[r2SCAN+rVV10] rhombohedral Rb2FeSe2O6 (R-3m): max. atomic spin moment ms = 3.598 Bohr magnetons
[r2SCAN+rVV10] orthorhombic Li2FeBr4 (Cmmm), neutral V_Br defect (4-fold site), 28-atom supercell (remark: doubtful: the run may have ended in a false, metastable or unconverged electronic or spin state): max. atomic spin moment ms = 3.474 Bohr magnetons
[TM] rhombohedral CsCaI3 (R-3c), neutral I_i defect, 30-atom supercell (remark: doubtful: the cell, or its vacuum, may be too small for this result): max. atomic spin moment ms = 0.305 Bohr magnetons
[HSE06+D3(BJ)] monoclinic HfV2SnS8 (Pm), ultrathin sheet, 1L nanosheet: max. atomic spin moment ms = 1.126 Bohr magnetons
[HSE] tetragonal Ag2FeCuAs2O8 (P-4) (remark: doubtful: it relaxed to a cell whose proportions differ from the given one's by over 8%): max. atomic spin moment ms = 3.538 Bohr magnetons
[GGA-PBEsol] cubic BaSi2, Cr_Si defect, sublattice concentration 1/16: max. atomic spin moment ms = 3.261 Bohr magnetons
[HSEsol] rhombohedral ordered RbMo0.5W0.5Br6 (R-3m): max. atomic spin moment ms = 0.960 Bohr magnetons
[Hartree-Fock] rhombohedral Mn2Cr3AlS8 (R-3m): max. atomic spin moment ms = 4.764 Bohr magnetons
[DFT-LDA] Mo3S5Te, neutral V_Mo defect (next to 5 S and 1 Te) in a sheet, 27-atom supercell: max. atomic spin moment ms = 0.001 Bohr magnetons
[HSE12s] Rb2Co2NiS4 (Fmmm), (110) surface, 9.8 Å film: max. atomic spin moment ms = 2.183 Bohr magnetons
[HSE] tetragonal BaVNiAs2 (I-4m2), (100) surface plane, 7.9 Å slab: max. atomic spin moment ms = 1.970 Bohr magnetons
[r2SCAN+rVV10] monoclinic Fe2P2O7 (C2/m), (010) surface plane, 4.0 Å slab: max. atomic spin moment ms = 3.455 Bohr magnetons
[HSE] orthorhombic MnZn2N3 (Cmc2_1), (100) surface plane, 14.1 Å slab (remark: not the ground state): max. atomic spin moment ms = 1.978 Bohr magnetons
[MS0] tetragonal MgCe6Sn (P4/mmm): max. atomic spin moment ms = 1.095 Bohr magnetons
[HISS] monoclinic CuF3 (C2/m), ultrathin sheet, 1L nanosheet: max. atomic spin moment ms = 1.334 Bohr magnetons
[r²SCAN] Fr2MnCl4 (I4/mmm): max. atomic spin moment ms = 4.536 Bohr magnetons
[HSE] zinc-blende BeS (F-43m), Ir substituting for Be, 1 in 27 (remark: doubtful): max. atomic spin moment ms = 1.461 Bohr magnetons
[GGA-PBEsol] trigonal SrMn2F6 (P-31m), (10-11) surface plane, 14.0 Å slab (remark: doubtful: the result may have an error that comes from the set-up or the analysis): max. atomic spin moment ms = 4.348 Bohr magnetons
[r²SCAN] tetragonal Cs2CuMnCl6 (I4/mmm), (100) surface plane, 7.2 Å slab: max. atomic spin moment ms = 3.988 Bohr magnetons
[r2SCAN+D4] orthorhombic NaCuF3 (Pnma), (001) surface plane, 5.4 Å slab: max. atomic spin moment ms = 0.771 Bohr magnetons
[r2SCAN+rVV10] Mo3VTe8 (P-6m2): max. atomic spin moment ms = 1.234 Bohr magnetons
[r2SCAN+rVV10] monoclinic SnTi3O7 (P2_1/m), Ag_Sn defect, sublattice concentration 1/4: max. atomic spin moment ms = 0.132 Bohr magnetons
[GGA-PBEsol] cubic Fr2NaFeCl6 (Fm-3m), (110) surface plane, 14.6 Å slab: max. atomic spin moment ms = 3.888 Bohr magnetons
[HSE] monoclinic Cu4CoSi2S7 (C2) (remark: not the ground state): max. atomic spin moment ms = 2.560 Bohr magnetons
[r²SCAN] orthorhombic IrIn2BiO8 (Cmmm), (010) surface plane, 6.9 Å slab (remark: not the ground state): max. atomic spin moment ms = 0.899 Bohr magnetons
[HSE] CoCu3Al (I4mm), (110) surface, 3.8 Å film (remark: doubtful: the result may owe much to the strain of another method's geometry): max. atomic spin moment ms = 2.081 Bohr magnetons
[r²SCAN] rhombohedral Mg2Co3CuO8 (R3m): max. atomic spin moment ms = 0.569 Bohr magnetons
[r²SCAN] triclinic Ca2NiTe4O10Cl2 (P-1): max. atomic spin moment ms = 1.644 Bohr magnetons
[HSE] orthorhombic MoVSe4 (Pmma): max. atomic spin moment ms = 1.402 Bohr magnetons
[DFT-LDA] triclinic FeRh2Se4 (P-1): max. atomic spin moment ms = 2.920 Bohr magnetons
[HSE] orthorhombic TlCrO2Cl2 (Pmm2): max. atomic spin moment ms = 2.922 Bohr magnetons
[GGA-PBEsol] orthorhombic Na5MoNO4 (Cmcm), C_N defect, sublattice concentration 1/4 (remark: doubtful: differences from other cells or methods may come from unequal k-meshes, smearings or other settings): max. atomic spin moment ms = 0.361 Bohr magnetons